Simulation summary

- Au2CuSi (Imm2): DFT-r2SCAN shear modulus 26.6 GPa, Young's modulus 74.2 GPa, Poisson ratio 0.39, density 12.1 g/cm³, hydrostatic bulk modulus 102 GPa, universal anisotropy index 1.5
- Co2PdPt (Cmmm): DFT-r2SCAN interband ε2 (0.5 eV) 60, interband ε2 (0.75 eV) 43, interband ε2 (1 eV) 35, interband ε2 (1.25 eV) 34, interband ε2 (1.5 eV) 33, interband ε2 (2 eV) 26
- orthorhombic Sr2Ni8P (strontium nickel phosphide) (No. 38): DFT-r2SCAN states at the Fermi level per eV per atom of its element (Sr 4d) 0.17, states at the Fermi level per eV per atom of its element (Ni 3d) 0.70, states at the Fermi level per eV per atom of its element (P 3p) 0.38
- trigonal LiPd2Sn2 intermetallic (No. 164): DFT-r2SCAN electrons per atom (filled shells, Pd 4d) 9.4, band centre from the Fermi level (filled shells, Pd 4d) -3.41 eV, electrons per atom (filled shells, Sn 5s) 1.4, band centre from the Fermi level (filled shells, Sn 5s) -7.76 eV, electrons per atom (filled shells, Sn 5p) 2.7, band centre from the Fermi level (filled shells, Sn 5p) -3.32 eV
- monoclinic LiPa2O5 (lithium protactinium oxide) (No. 15): DFT-r2SCAN volume 11.9 Å³ per atom
- Ba2VSe5 (Cm): r²SCAN+rVV10 states at the Fermi level per eV per atom of its element (Ba 5d) 0.073, states at the Fermi level per eV per atom of its element (V 3d) 0.18, states at the Fermi level per eV per atom of its element (Se 4p) 0.27
- B-type Sc2O3: DFT-r2SCAN distance to the next valence band 0.10 eV
- orthorhombic Y3ScS4 (yttrium scandium sulfide) (No. 65): DFT-r2SCAN reflectance (450 nm) 36 %, reflectance (550 nm) 75 %, reflectance (633 nm) 85 %, reflectance (650 nm) 86 %